Relaxed structures from a DFT study of interstitial O near the interface of amorphous ZrO2 on amorphous Al2O3

They can include metastable forms and reference structures, such as a clean host or a free molecule. Learned potentials proposed many of the starting structures, and made any amorphous part.

A periodic cell (Al104O317Zr80, charge +1, net moment 1 μB), relaxed in HSE06:
501
Lattice="11 11 0 -11 11 0 0 0 23.5601" pbc="T T T"
O 0.716 4.516 0.116
O 0.723 15.511 0.133
Zr 0.014 6.538 0.186
Zr 0.013 17.529 0.219
Zr 1.119 9.48 0.306
Zr 1.131 20.484 0.305
Zr -6.38 13.234 0.436
Zr 4.627 13.237 0.448
O -1.394 3.071 0.518
O 3.856 5.375 0.504
O -4.027 7.171 0.522
O 6.952 7.191 0.509
O 2.311 11.145 0.512
O -8.687 11.158 0.494
O -1.387 14.06 0.528
O 3.881 16.359 0.496
Zr -2.897 12.788 0.782
Zr 8.095 12.791 0.787
O -1.139 8.143 1.004
Zr -3.076 8.846 1.002
Zr 7.912 8.861 1.042
Zr -6.586 10.005 1.031
Zr 4.408 10.008 1.048
O -1.18 19.091 1.051
O -6.689 7.725 1.449
O 1.342 7.652 1.434
O -2.511 10.91 1.365
O 8.483 10.918 1.372
O 4.303 7.737 1.451
O 1.325 18.664 1.456
O 0.859 1.935 1.634
O -3.568 4.935 1.588
O -3.567 15.957 1.586
O -4.78 9.755 1.748
O 0.866 12.926 1.652
O 6.209 9.774 1.777
Zr -5.607 5.724 1.938
Zr 5.398 5.738 1.922
O -6.681 12.018 1.988
O 4.292 12.025 1.999
O -6.005 14.622 2.041
O -0.814 5.726 2.073
O 4.99 14.623 2.059
O -0.808 16.692 2.092
Zr -0.019 3.784 2.156
O 0.567 9.964 2.233
Zr -0.007 14.773 2.187
O 0.552 20.981 2.224
O 6.912 12.614 2.546
O -7.857 9.804 2.614
O -4.055 12.614 2.572
O 3.162 9.805 2.657
Zr -8.991 11.593 2.744
Zr 2.015 11.582 2.763
Zr -0.362 8.194 2.916
Zr -0.357 19.214 2.936
O 1.628 4.296 3.033
O -2.53 8.958 3.074
O 8.461 8.994 3.098
O 1.626 15.295 3.079
Zr 2.978 7.859 3.246
Zr 2.979 18.86 3.235
Zr -3.582 10.763 3.327
Zr -2.657 5.339 3.364
O 3.939 6.078 3.379
O -4.305 6.67 3.373
Zr 7.403 10.795 3.376
Zr -2.651 16.341 3.37
O 3.932 17.071 3.382
O -4.302 17.687 3.358
O -1.476 3.584 3.617
Zr -5.821 13.328 3.612
Zr 5.169 13.321 3.626
O -1.482 14.567 3.628
O 1.201 7.084 3.919
O 1.204 18.104 3.94
O -7.731 12.578 4.098
O 3.265 12.573 4.122
O -4.006 14.949 4.214
O 7.003 14.956 4.239
O -1.552 6.97 4.308
O -2.028 11.652 4.295
O 8.997 11.701 4.264
O -1.547 17.988 4.307
O -4.852 9.643 4.484
O 6.112 9.629 4.481
O -10.039 11.729 4.46
O 0.966 11.71 4.489
Zr 2.721 4.834 4.564
Zr 2.739 15.842 4.603
O -6.538 14.853 4.737
O -0.021 9.052 4.803
O 4.471 14.844 4.768
O -0.034 20.062 4.834
Zr -3.492 7.951 4.875
Zr 7.515 7.963 4.861
O -7.488 8.404 5.059
O 3.487 8.36 5.106
Zr -2.66 13.496 5.061
Zr 8.341 13.518 5.064
O 6.465 12.509 5.158
O -4.563 12.557 5.215
O 1.745 3.345 5.624
Zr -0.624 10.805 5.566
Zr 10.374 10.835 5.553
Zr 0.143 7.158 5.74
O 8.573 9.527 5.747
O 1.769 14.346 5.66
O -3.42 17.022 5.709
O -3.437 6.031 5.759
O -2.383 9.454 5.778
Zr 0.166 18.168 5.768
Zr -8.67 12.377 5.963
Zr 2.329 12.371 5.986
Zr -5.078 15.737 5.984
Zr 5.913 15.735 6.034
O 1.717 5.859 6.062
Zr -6.187 9.45 6.141
Zr 4.816 9.432 6.139
O 1.746 16.873 6.096
O -0.958 1.958 6.31
O -6.833 11.411 6.295
O 4.173 11.396 6.302
O -0.967 12.921 6.295
O -0.743 5.457 6.496
O 4.244 5.879 6.494
O -0.719 16.449 6.487
O 4.257 16.899 6.495
O -4.529 8.31 6.618
O 6.478 8.295 6.609
O -3.188 3.551 6.719
O -3.201 14.568 6.695
O 1.31 10.833 6.812
O -9.704 10.852 6.769
Zr 0.726 4.126 7.209
O 4.969 14.23 7.236
O -6.035 14.26 7.195
Zr 0.753 15.135 7.243
O 1.04 8.04 7.343
Zr -5.208 12.378 7.448
O 1.073 19.048 7.366
Zr 5.766 12.346 7.48
Zr -2.505 5.367 7.624
Zr 2.913 6.869 7.593
O -1.04 10.424 7.621
O 9.947 10.459 7.601
O -3.188 11.774 7.638
O 7.789 11.776 7.634
Zr -2.491 16.367 7.585
Zr -3.131 9.521 7.669
Zr 7.878 9.519 7.66
Zr 2.942 17.863 7.668
O 1.632 2.346 7.905
O -7.248 8.731 7.926
O 3.745 8.709 7.927
O -5.153 10.322 7.938
O 1.625 13.33 7.931
O -2.074 18.543 7.934
O -4.542 5.277 8.033
O -2.121 7.524 8.005
O 5.85 10.284 7.962
O -4.545 16.332 7.994
Zr -1.476 1.607 8.269
Zr -1.432 12.574 8.272
O -0.955 3.746 8.443
Zr 0.76 9.815 8.448
O -0.947 14.718 8.415
Zr 0.743 20.839 8.427
O 1.644 5.399 8.483
O 1.616 16.433 8.516
O 3.987 11.915 8.903
O -6.983 12.015 8.884
Zr -5.859 15.223 8.99
Zr 5.145 15.176 9.07
O -4.811 13.444 9.237
O 6.166 13.333 9.277
O 4.062 6.123 9.447
O 4.123 17.031 9.431
O 0.013 0.757 9.52
Zr 4.354 9.964 9.522
Zr -6.679 10.059 9.502
O 0.046 11.704 9.533
O 8.488 9.508 9.646
O -2.346 16.57 9.613
O -2.374 5.566 9.67
O -2.54 9.495 9.662
O 3.287 3.643 9.772
O -8.8 10.445 9.755
Zr -8.749 12.739 9.753
Zr 2.296 12.746 9.785
O 3.259 14.62 9.784
O 2.211 10.354 9.856
Zr -1.647 7.501 10.028
Zr -1.556 18.501 9.97
O 0.1 19.688 10.025
O 2.021 7.457 10.07
O 5.924 8.471 10.134
O 0.072 8.652 10.08
O -1.994 13.168 10.136
O -2.023 2.208 10.161
O -5.228 8.545 10.157
O 2.324 18.401 10.264
Zr 2.191 5.264 10.43
Zr 2.178 16.322 10.473
O 0.904 3.679 10.612
Zr -1.332 15.064 10.622
Zr -1.349 4.072 10.652
O -5.21 11.019 10.686
O 0.862 14.738 10.654
O 5.746 10.889 10.807
Zr -6.556 7.311 11.046
O -0.297 6.055 11.094
Zr 4.78 7.151 11.081
Zr -5.422 12.946 11.108
O 5.685 15.017 11.089
O -5.363 15.133 11.059
O -0.338 17.076 11.1
Zr -3.764 9.727 11.227
Zr 5.653 12.858 11.176
O 3.689 8.842 11.3
Zr 7.322 9.682 11.253
O -7.361 9.147 11.425
O -7.323 12.629 11.445
Zr -0.801 0.88 11.473
Zr -0.804 11.872 11.473
O 3.73 12.631 11.475
Zr 1.579 9.022 11.568
Zr 1.552 19.943 11.557
O 1.294 1.406 11.744
O -2.728 7.87 11.654
O -2.527 18.902 11.651
O 1.322 12.438 11.75
O -2.779 11.39 11.976
O 8.195 11.423 11.953
O 3.285 6.039 12.072
O -2.706 4.569 12.239
O -4.951 6.565 12.225
O -2.667 15.433 12.178
O 3.237 16.938 12.185
O -0.753 2.792 12.29
Al 0.977 3.134 12.349
Al -4.45 4.864 12.31
O 6.317 6.519 12.257
O -0.021 10.114 12.304
O -0.77 13.728 12.276
Al -4.373 15.764 12.317
O -0.054 21.116 12.273
Al 0.927 14.18 12.374
Al 0.084 6.239 12.794
Al -8.254 12.178 12.909
Al 2.758 12.234 12.928
O -4.556 13.145 12.931
Al -0.199 17.274 12.865
O 1.276 7.505 12.984
O 6.471 13.132 13
O 1.138 18.473 13.002
O 0.978 4.78 13.116
Al -3.744 7.507 13.146
O 7 9.109 13.218
O -4.244 9.228 13.173
O 0.72 15.792 13.224
Al -3.363 18.37 13.181
O 2.16 10.447 13.371
O -8.907 10.47 13.419
O 2.256 2.814 13.576
Al -2.895 12.337 13.554
Al 8.104 12.327 13.555
O 2.239 13.9 13.563
O -1.848 17.321 13.711
Al 2.851 6.603 13.769
O -6.75 11.618 13.803
O 4.259 11.647 13.846
O 9.833 11.755 13.827
Al 2.723 17.588 13.8
O -1.317 5.984 13.91
O -1.174 11.737 13.865
O -4.362 4.685 14.079
O -2.251 7.032 14.132
O 3.638 8.2 14.124
Al 0.323 10.667 14.073
O -4.325 15.604 14.078
Al 0.314 21.675 14.062
Al -2.575 4.481 14.171
O -7.508 8.208 14.17
Al -2.534 15.554 14.18
Al -5.4 12.538 14.391
O -2.359 2.781 14.485
Al -7.453 10.037 14.467
Al 3.609 10.015 14.451
Al 5.625 12.534 14.454
O -2.338 13.813 14.469
O 4.441 5.861 14.6
O -4.01 11.48 14.738
O 4.344 16.868 14.669
Al 1.58 4.078 14.826
O 7.031 11.463 14.753
O 6.813 7.319 14.932
Al -4.244 9.694 14.9
Al 6.867 9.699 14.883
Al 1.527 15.09 14.857
O -4.427 7.499 14.957
O 0.832 1.19 15.099
Al -0.759 2.121 15.082
O 0.873 12.181 15.062
Al -0.762 13.114 15.086
O 2.01 5.84 15.22
Al 4.956 7.534 15.186
Al -6.214 7.552 15.233
Al -5.567 15.607 15.311
Al 5.387 15.639 15.31
O 1.929 16.84 15.269
O -0.145 3.847 15.417
O -0.183 9.622 15.402
O -0.199 20.646 15.403
O 5.198 9.503 15.47
O -5.922 9.557 15.519
O -0.174 14.838 15.493
O -5.782 13.802 15.583
O 5.217 13.843 15.572
O -2.811 9.218 15.825
O 8.233 9.18 15.869
O -2.577 5.176 15.952
Al -2.791 7.339 15.98
O 3.054 10.781 15.962
O -7.965 10.854 15.973
O -2.551 16.212 15.99
Al -2.78 18.313 16.117
O 2.389 3.201 16.178
Al 2.182 12.326 16.231
Al -8.849 12.364 16.238
O 2.37 14.179 16.182
O -1.017 18.088 16.41
O -1.047 7.088 16.481
Al -1.697 10.427 16.539
O -1.346 12.224 16.502
O 9.623 12.232 16.492
Al -0.769 5.202 16.581
Al 9.323 10.435 16.561
Al -0.747 16.192 16.637
Al 0.034 8.455 16.714
Al 0.047 19.47 16.7
O 4.353 7.341 16.834
O -6.783 7.324 16.889
Al 2.246 6.249 16.973
Al 2.271 17.269 17.011
O -5.145 15.894 17.057
O 5.818 15.899 17.062
Al -6.693 10.322 17.188
Al 4.343 10.313 17.185
O 1.622 7.917 17.348
Al 5.493 13.432 17.339
O 5.281 11.755 17.418
Al -5.501 13.392 17.357
O 1.601 18.931 17.367
Al -3.385 4.717 17.503
O 0.713 5.491 17.516
Al -3.362 15.667 17.522
O -3.658 7.113 17.606
O -5.696 11.714 17.576
O -3.759 13.856 17.552
O 7.233 13.882 17.551
O 0.709 16.522 17.58
Al -2.478 12.674 17.741
Al 8.495 12.682 17.737
O -3.635 18.146 17.688
O -0.663 9.72 17.817
O -2.998 11.009 17.784
O 8.012 11 17.808
O -0.65 20.716 17.83
O 2.431 12.531 17.942
O -8.566 12.563 17.946
Al 2.508 3.403 17.969
Al -5.401 7.593 17.958
Al 5.625 7.626 17.994
Al 2.494 14.376 17.975
O -1.43 4.393 18.103
O 3.171 5.19 18.066
O -1.434 15.371 18.125
O 3.15 16.158 18.096
O -5.509 9.311 18.168
O 5.536 9.352 18.2
O -8.062 10.084 18.409
O 2.974 10.069 18.41
Al 4.874 4.981 18.612
O 4.366 14.149 18.579
O -6.628 14.17 18.567
Al 4.855 15.965 18.627
Al -4.192 10.287 18.816
Al 2.116 8.658 18.883
Al 6.889 10.242 18.887
Al 2.101 19.669 18.898
O 1.138 3.57 19.14
Al 0.109 5.066 19.207
O 1.126 14.547 19.151
O -1.873 2.051 19.31
O -3.402 5.134 19.256
O -5.708 6.569 19.328
O 5.301 6.579 19.342
O -1.864 13.039 19.322
O -3.398 16.117 19.269
Al 0.122 16.061 19.254
Al -2.986 6.987 19.393
Al -0.342 10.376 19.428
Al -8.367 11.527 19.447
Al -0.339 21.383 19.443
Al 2.638 11.509 19.452
Al -2.978 17.953 19.455
O -3.369 8.878 19.595
O -1.262 6.856 19.653
O 7.67 8.849 19.672
O -1.253 17.836 19.69
Al -2.218 3.833 19.755
O 0.656 8.982 19.841
O -10.187 11.646 19.755
O 0.819 11.627 19.764
Al -2.21 14.816 19.777
O 0.648 19.987 19.876
O 1.091 6.222 20.224
O 3.013 7.919 20.188
O 3.005 18.919 20.192
O -4.342 11.417 20.26
O 6.665 11.42 20.265
O 1.092 17.217 20.272
Al 0.939 2.33 20.382
Al 0.944 13.307 20.395
O -5.705 15.424 20.425
O 5.292 15.421 20.427
O -8.304 13.02 20.474
O 2.701 13.006 20.473
Al -0.011 7.554 20.619
O -1.593 10.759 20.58
O 9.407 10.775 20.588
Al -7.076 14.228 20.589
Al 3.924 14.219 20.592
O -0.779 4.212 20.735
Al -2.772 12.252 20.688
Al 8.234 12.271 20.691
Al -0.006 18.553 20.655
O 3.705 10.649 20.771
O -7.304 10.656 20.764
O -0.78 15.206 20.759
Al 2.663 6.315 21.031
O -3.227 13.999 21.006
O 7.779 14.014 21.002
Al 2.677 17.311 21.046
Al -5.23 6.065 21.093
Al 5.747 6.057 21.117
O -3.735 7.011 21.107
O -3.737 17.978 21.156
Al -3.785 8.745 21.297
Al -7.057 8.914 21.344
O 2.949 4.547 21.371
Al 7.216 8.711 21.365
Al 3.944 8.909 21.354
Al -5.764 11.297 21.433
Al 5.242 11.296 21.444
O 2.949 15.537 21.379
O -5.37 9.384 21.644
O -5.99 13.227 21.603
O 5.016 13.222 21.603
O 5.635 9.38 21.659
Al -4.658 14.44 21.819
Al 6.342 14.447 21.812
O -6.622 6.938 21.878
O 4.368 6.946 21.89
O 0.419 2.407 22.1
O 0.429 13.402 22.113
O 0.079 8.06 22.329
Al -1.541 10.613 22.333
Al 9.453 10.622 22.344
O 0.082 19.063 22.368
Al -0.68 3.852 22.549
O -4.562 5.063 22.496
O -2.577 12.017 22.473
O 8.413 12.024 22.477
O -4.586 16.049 22.522
O -2.691 9.289 22.572
O 8.321 9.289 22.606
Al -0.671 14.847 22.57
O 2.016 6.403 22.76
O 2.031 17.401 22.784
O -1.609 5.491 22.944
O -7.843 8.891 23.049
O -1.608 16.49 22.958
O 0.013 21.924 23.05
Al 2.497 4.559 23.142
O 3.145 8.895 23.051
O 0.011 10.924 23.051
Al 2.503 15.553 23.149
O -5.924 11.346 23.22
O 5.079 11.348 23.234
Al 1.267 1.553 23.466
O 2.759 2.789 23.453
Al -3.276 5.67 23.518
Al 3.527 7.091 23.517
Al 1.274 12.549 23.483
O -4.455 13.7 23.496
O 6.542 13.717 23.494
O 2.764 13.783 23.464
Al -3.282 16.692 23.512
Al 3.556 18.08 23.508

A periodic cell (Al104O317Zr80), relaxed in HSE06:
501
Lattice="11 11 0 -11 11 0 0 0 23.5601" pbc="T T T"
O 0.71 4.513 0.121
O 0.721 15.518 0.148
Zr 0.014 6.541 0.187
Zr 0.022 17.548 0.224
Zr 1.116 9.483 0.319
Zr -6.381 13.234 0.442
Zr 4.619 13.232 0.448
Zr 1.089 20.472 0.379
O -1.404 3.071 0.528
O 3.846 5.37 0.508
O -4.009 7.185 0.516
O 7.014 7.209 0.514
O -8.711 11.143 0.535
O 2.301 11.154 0.511
O -1.391 14.075 0.519
O 3.855 16.369 0.507
Zr -2.892 12.795 0.783
Zr 8.09 12.789 0.81
O -1.116 8.164 1.003
Zr -3.065 8.858 1.009
Zr -6.59 9.993 1.037
Zr 7.966 8.869 1.055
Zr 4.433 10.001 1.053
O -1.067 19.191 1.064
O 1.358 7.642 1.439
O -6.676 7.73 1.444
O -2.503 10.917 1.357
O 8.504 10.926 1.401
O 4.32 7.728 1.45
O 1.39 18.627 1.464
O -3.574 4.944 1.594
O -3.572 15.965 1.607
O 0.846 1.934 1.654
O -4.772 9.768 1.743
O 0.864 12.948 1.653
O 6.24 9.773 1.767
Zr -5.624 5.739 1.941
Zr 5.387 5.729 1.935
O -6.684 12.028 1.995
O 4.3 12.022 1.993
O -6.009 14.63 2.043
O 4.986 14.623 2.046
O -0.808 5.748 2.076
O -0.802 16.764 2.122
Zr -0.026 3.788 2.163
O 0.578 9.955 2.24
Zr 0.003 14.801 2.189
O 0.598 20.934 2.319
O -4.06 12.621 2.55
O -7.818 9.816 2.639
O 3.169 9.804 2.642
O 6.914 12.604 2.584
Zr -8.976 11.589 2.759
Zr 2.016 11.586 2.751
Zr -0.362 8.165 2.926
O 1.619 4.292 3.042
Zr -0.332 19.12 3.023
O -2.527 8.964 3.074
O 8.458 8.962 3.109
O 1.601 15.321 3.119
Zr 2.979 7.862 3.243
Zr -3.599 10.777 3.332
Zr 2.958 18.869 3.25
Zr -2.67 5.352 3.374
O 3.934 6.079 3.383
O -4.316 6.681 3.371
O 6.673 6.687 3.381
Zr 7.425 10.776 3.4
Zr -2.674 16.334 3.411
O 3.923 17.088 3.38
O -1.487 3.602 3.62
Zr -5.821 13.33 3.617
Zr 5.155 13.347 3.63
O -1.506 14.556 3.582
O 1.218 7.059 3.931
O 1.223 18.099 4.002
O -7.733 12.586 4.107
O 3.266 12.569 4.108
O 9.008 11.737 4.248
O -4.023 14.93 4.216
O 6.986 14.967 4.238
O -1.543 6.972 4.312
O -2.012 11.641 4.262
O -1.586 17.98 4.354
O -4.85 9.632 4.479
O 6.088 9.626 4.48
O -10.033 11.736 4.473
O 0.955 11.722 4.462
Zr 2.711 4.843 4.568
Zr 2.704 15.93 4.649
O -6.553 14.853 4.744
O 4.449 14.886 4.739
O -0.003 9.038 4.803
Zr -3.485 7.966 4.869
Zr 7.495 7.954 4.875
O -0.088 20.005 4.932
Zr -2.647 13.471 5.028
O -7.481 8.417 5.069
O 3.484 8.383 5.097
O -4.544 12.499 5.15
Zr 8.331 13.535 5.07
O 6.44 12.545 5.215
Zr 10.386 10.845 5.534
O 1.75 3.361 5.645
Zr -0.62 10.797 5.559
O -3.432 6.038 5.735
O 8.517 9.618 5.68
O 1.826 14.364 5.67
O -3.423 16.987 5.697
Zr 0.184 7.169 5.767
O -2.378 9.462 5.772
Zr -8.664 12.392 5.978
Zr 2.307 12.366 5.964
Zr -5.086 15.724 5.999
Zr 5.883 15.78 6.011
Zr -0.016 18.14 5.993
O 1.759 5.87 6.097
Zr -6.185 9.448 6.143
Zr 4.796 9.454 6.141
O 1.658 16.895 6.173
O -0.977 1.972 6.299
O -6.83 11.414 6.288
O 4.134 11.41 6.295
O -0.964 12.895 6.281
O -0.735 16.174 6.271
O -0.72 5.484 6.517
O 4.29 5.915 6.505
O 4.191 16.912 6.453
O -4.521 8.307 6.614
O 6.517 8.337 6.642
O -3.19 3.582 6.723
O -3.214 14.475 6.681
O 1.284 10.824 6.773
O -9.718 10.881 6.781
Zr 0.767 4.171 7.246
O -6.033 14.25 7.207
O 4.928 14.293 7.217
Zr 0.761 15.109 7.233
O 1.086 8.042 7.369
O 1.13 19.096 7.408
Zr -5.205 12.371 7.454
Zr 5.729 12.424 7.453
Zr -2.422 16.257 7.525
Zr -2.508 5.392 7.614
Zr 7.819 9.737 7.573
O -1.049 10.426 7.619
O 9.917 10.493 7.584
O -3.192 11.751 7.621
Zr 2.973 6.872 7.655
Zr -3.13 9.518 7.669
O 7.777 11.851 7.651
Zr 2.896 17.887 7.685
O -1.553 18.269 7.662
O 1.615 2.36 7.92
O -7.226 8.726 7.932
O 3.777 8.737 7.943
O -5.153 10.316 7.943
O 5.826 10.366 7.909
O 1.602 13.298 7.919
O -4.564 5.328 8.005
O -2.11 7.542 8.002
O -4.477 16.277 7.97
Zr -1.443 1.665 8.27
Zr -1.45 12.561 8.257
O -0.928 3.769 8.443
Zr 0.746 9.818 8.449
O -0.962 14.712 8.412
Zr 0.729 20.873 8.441
O 1.672 5.444 8.521
O 1.56 16.44 8.546
O -6.999 11.995 8.858
O 4.003 11.998 8.902
Zr -5.8 15.217 9.02
Zr 5.131 15.227 9.053
O -4.796 13.389 9.239
O 6.17 13.413 9.238
O 4.179 6.058 9.437
O 4.093 17.048 9.428
O -0.014 0.749 9.516
O 8.391 9.247 9.455
Zr -6.684 10.045 9.5
Zr 4.341 10.051 9.532
O 0.025 11.716 9.534
O -2.357 16.563 9.564
O -2.364 5.58 9.654
O -2.547 9.509 9.667
O 3.315 3.631 9.753
O -8.807 10.432 9.767
O 2.21 10.395 9.797
Zr -8.689 12.78 9.755
Zr 2.256 12.764 9.789
O 3.248 14.63 9.792
Zr -1.507 18.426 9.883
Zr -1.62 7.527 10.035
O 0.086 8.674 10.046
O 0.074 19.704 10.024
O -2.03 13.162 10.121
O -2.008 2.245 10.162
O -5.235 8.523 10.161
O 5.812 8.522 10.155
O 2.369 7.391 10.317
O 2.301 18.403 10.27
Zr 2.276 5.307 10.466
Zr 2.142 16.318 10.482
O 0.913 3.751 10.632
O 0.85 14.703 10.644
Zr -1.371 15.037 10.617
Zr -1.325 4.112 10.66
O -5.219 10.991 10.675
O 5.867 10.966 10.676
O -0.341 6.104 11.134
Zr -6.57 7.305 11.055
Zr 4.523 7.303 11.09
Zr -5.351 12.921 11.141
Zr 5.609 12.893 11.118
O 5.667 15.05 11.082
O -5.33 15.052 11.065
O -0.325 17.052 11.076
Zr 7.324 9.619 11.17
Zr -3.775 9.711 11.227
O -7.362 9.138 11.435
O 3.715 9.15 11.438
Zr -0.777 0.904 11.469
Zr 1.615 8.979 11.539
Zr -0.815 11.835 11.471
O -7.265 12.632 11.453
O 3.703 12.583 11.462
Zr 1.55 19.952 11.548
O -2.505 18.86 11.575
O 1.335 1.439 11.712
O -2.731 7.874 11.656
O 1.295 12.422 11.758
O 8.26 11.341 11.899
O -2.801 11.39 11.977
O -2.705 4.577 12.237
O 3.372 5.894 12.189
O -4.957 6.572 12.236
O 6.222 6.577 12.203
O -2.714 15.463 12.152
O 3.222 16.937 12.191
O -0.733 2.797 12.295
Al 0.994 3.158 12.345
Al -4.447 4.875 12.301
O -0.032 10.092 12.296
O -0.805 13.718 12.258
Al -4.433 15.848 12.29
O -0.027 21.137 12.265
Al 0.895 14.163 12.372
Al 0.089 6.252 12.82
Al -0.216 17.272 12.848
Al -8.228 12.191 12.901
Al 2.736 12.208 12.928
O 6.478 13.083 12.933
O 1.311 7.487 13.003
O -4.537 13.117 12.978
O 1.121 18.469 12.997
Al -3.741 7.509 13.149
O 7.017 9.11 13.146
Al -3.395 18.362 13.101
O 0.95 4.777 13.153
O -4.245 9.229 13.185
O 0.697 15.782 13.212
O 2.129 10.45 13.406
O -8.896 10.486 13.419
Al 8.107 12.285 13.503
O 2.258 2.814 13.583
Al -2.896 12.329 13.567
O 2.218 13.888 13.553
O -1.87 17.323 13.683
Al 2.87 6.56 13.807
O -6.742 11.617 13.821
O 4.247 11.642 13.839
O 9.836 11.748 13.816
Al 2.705 17.592 13.798
O -1.321 5.981 13.93
O -1.177 11.732 13.865
O -4.368 4.668 14.066
O -2.261 7.024 14.145
O 3.645 8.179 14.118
Al 0.319 10.649 14.067
Al -10.677 10.68 14.058
O -4.353 15.624 14.053
Al -2.565 15.556 14.143
Al -2.579 4.466 14.164
O -7.522 8.206 14.18
Al 3.603 10.004 14.435
Al -5.389 12.522 14.423
Al 5.635 12.516 14.413
O -2.378 2.758 14.451
Al -7.457 10.039 14.473
O -2.335 13.822 14.464
O 4.436 5.86 14.681
O 7.033 11.432 14.704
O 4.337 16.861 14.671
Al 1.561 4.067 14.837
Al 6.873 9.659 14.833
O -3.997 11.466 14.773
O 6.811 7.356 14.898
Al -4.249 9.682 14.914
Al 1.525 15.077 14.851
O -4.436 7.495 14.965
O 0.821 1.192 15.106
Al -0.778 2.114 15.069
O 0.861 12.174 15.077
Al -0.764 13.11 15.091
O 1.995 5.824 15.243
Al -6.223 7.542 15.236
Al 4.957 7.54 15.198
Al -5.562 15.598 15.324
Al 5.383 15.625 15.299
O 1.92 16.831 15.264
O -0.166 3.833 15.431
O 5.206 9.502 15.448
O -0.201 9.615 15.406
O -0.19 20.645 15.396
O -5.93 9.554 15.527
O 5.233 13.824 15.544
O -0.167 14.827 15.499
O -5.774 13.798 15.601
O -2.82 9.205 15.844
O 8.24 9.18 15.846
O -2.588 5.159 15.954
Al -2.801 7.33 15.988
O 3.059 10.767 15.96
O -7.974 10.852 15.98
O -2.564 16.215 15.972
Al -2.78 18.311 16.087
O 2.377 3.197 16.189
Al 2.185 12.312 16.226
Al -8.859 12.361 16.244
O 2.383 14.17 16.174
O -1.016 18.084 16.39
O -1.058 7.077 16.493
Al -1.704 10.422 16.541
O -1.362 12.22 16.501
O 9.607 12.23 16.484
Al -0.782 5.191 16.587
Al 9.316 10.433 16.551
Al -0.754 16.187 16.622
Al 0.023 8.448 16.718
Al 0.044 19.468 16.691
O -6.79 7.318 16.894
O 4.356 7.376 16.851
Al 2.228 6.238 16.986
Al 2.261 17.261 17.007
O -5.141 15.892 17.069
O 5.806 15.882 17.056
Al -6.698 10.319 17.192
Al 4.35 10.303 17.176
Al 5.487 13.428 17.322
O 1.61 7.908 17.353
O 5.274 11.753 17.419
Al -5.503 13.392 17.373
O 1.596 18.925 17.365
Al -3.397 4.706 17.504
O 0.7 5.479 17.528
O 7.227 13.874 17.549
Al -3.357 15.668 17.519
O -3.671 7.102 17.613
O -5.706 11.714 17.582
O -3.761 13.854 17.564
O 0.699 16.517 17.574
Al -2.483 12.669 17.747
Al 8.489 12.677 17.738
O -3.628 18.153 17.674
O -0.669 9.716 17.821
O -3.002 11.005 17.797
O 8.012 10.994 17.809
O -0.654 20.716 17.822
O 2.422 12.524 17.939
Al 2.504 3.399 17.978
Al -5.412 7.589 17.965
Al 5.635 7.635 17.999
O -8.567 12.559 17.953
Al 2.49 14.367 17.971
O -1.439 4.385 18.111
O 3.169 5.192 18.077
O -1.448 15.369 18.112
O 3.141 16.151 18.093
O -5.512 9.309 18.174
O 5.545 9.358 18.207
O -8.067 10.08 18.412
O 2.977 10.061 18.409
Al 4.875 4.987 18.619
O 4.363 14.144 18.574
O -6.63 14.173 18.581
Al 4.847 15.957 18.624
Al -4.193 10.277 18.827
Al 2.118 8.652 18.883
Al 6.894 10.242 18.894
Al 2.096 19.663 18.897
O 1.115 14.542 19.147
O 1.135 3.563 19.151
Al 0.101 5.057 19.216
Al 0.115 16.062 19.248
O -1.885 2.049 19.313
O -3.413 5.126 19.257
O -5.722 6.561 19.331
O 5.31 6.585 19.346
O -1.861 13.04 19.325
O -3.399 16.121 19.267
Al -2.997 6.977 19.401
Al -0.343 10.372 19.431
Al 2.641 11.502 19.447
Al -2.976 17.954 19.449
Al -0.343 21.38 19.438
Al -8.37 11.523 19.452
O -3.377 8.868 19.607
O -1.272 6.849 19.662
O 7.679 8.85 19.677
O -1.249 17.829 19.677
Al -2.225 3.83 19.759
O 0.655 8.976 19.84
O -10.189 11.642 19.759
O 0.822 11.619 19.767
Al -2.217 14.818 19.775
O 0.641 19.983 19.869
O 1.086 6.216 20.227
O 3.01 7.913 20.194
O 3.001 18.922 20.196
O -4.347 11.411 20.267
O 6.668 11.419 20.272
O 1.096 17.216 20.257
Al 0.939 2.324 20.394
Al 0.945 13.302 20.392
O -5.708 15.432 20.437
O 5.29 15.415 20.43
O -8.304 13.016 20.479
O 2.702 13.002 20.467
Al -0.015 7.55 20.62
O -1.594 10.759 20.58
O 9.412 10.783 20.593
Al -7.077 14.227 20.592
Al 3.923 14.215 20.593
O -0.786 4.206 20.741
Al -2.776 12.253 20.688
Al 8.233 12.273 20.703
Al -0.006 18.547 20.65
O 3.706 10.644 20.772
O -7.309 10.654 20.768
O -0.791 15.219 20.758
Al 2.659 6.31 21.036
O -3.238 14 20.998
O 7.779 14.015 21.015
Al 2.675 17.311 21.045
Al -5.249 6.061 21.104
Al 5.753 6.062 21.125
O -3.75 7.001 21.113
O -3.73 17.978 21.154
Al -3.796 8.735 21.311
O 2.943 4.541 21.377
Al 7.226 8.709 21.374
Al -7.074 8.915 21.362
Al 3.945 8.903 21.361
Al -5.77 11.295 21.439
Al 5.242 11.29 21.445
O 2.946 15.534 21.378
O -5.99 13.228 21.604
O 5.014 13.219 21.606
O -5.38 9.38 21.656
O 5.639 9.373 21.657
Al -4.66 14.445 21.826
Al 6.339 14.444 21.824
O -6.638 6.937 21.891
O 4.367 6.943 21.897
O 0.412 2.4 22.111
O 0.429 13.413 22.109
O 0.077 8.056 22.327
Al -1.544 10.616 22.334
Al 9.461 10.629 22.347
O 0.072 19.052 22.359
O -4.576 5.06 22.51
O -2.578 12.023 22.47
O 8.413 12.024 22.492
O -4.578 16.057 22.533
Al -0.687 3.848 22.557
O -2.691 9.29 22.571
O 8.337 9.293 22.607
Al -0.671 14.859 22.57
O 2.012 6.399 22.762
O 2.014 17.395 22.77
O -1.613 5.489 22.949
O -1.6 16.501 22.973
Al 2.491 4.55 23.148
O -7.868 8.892 23.061
O 3.148 8.893 23.059
O 0.008 10.928 23.052
Al 2.497 15.556 23.149
O 0.005 21.928 23.084
O -5.945 11.348 23.224
O 5.078 11.342 23.231
Al 1.249 1.539 23.487
O 2.751 2.778 23.463
Al -3.281 5.674 23.524
Al 3.52 7.088 23.524
Al 1.264 12.556 23.484
O -4.457 13.702 23.497
O 6.54 13.707 23.503
O 2.758 13.785 23.46
Al -3.273 16.687 23.533
Al 3.52 18.089 23.526
